Calculated properties

| Crystal | Space group | System | Functional | Remark | Highest optical phonon frequency at Γ [cm-1] |
|---|---|---|---|---|---|
| RuLaBa2O6 | R-3, no. 148 | (0001)-plane biaxial strain: +0.75% | PBEsol | not the ground state; without LO-TO splitting | 721 |